Compound, Space group, Functional, ΔE relative to R-3m [meV/atom]
tetragonal SnHfS4, I4_1/a, DFT-PBE, -174.3